First-principles data

| formula | space group | functional | CBM effective mass [m0] |
|---|---|---|---|
| TlCsSiF₆ | P312, No. 149 | DFT (r2SCAN) | 1.10 |
| C20H40CoN4O12 | P-1 | r2SCAN+rVV10 | 17.00 |
| Zn₄KP₃ | R3̄m, No. 166 | DFT (r2SCAN) | 0.35 |
| Fe₇O₈ | P1̄, No. 2 | r2SCAN+U | 16.00 |
| Pd₂S₃ | Cmcm, No. 63 | r2SCAN+rVV10 | 0.89 |
| Co₃Mg₂O₈ | P6₃mc, No. 186 | r2SCAN+U | 2.80 |
| tantalum pentafluoride | C2/c, No. 15 | r2SCAN+rVV10 | 3.60 |
| CmNbO₄ | P2/c, No. 13 | DFT (r2SCAN) | 2.50 |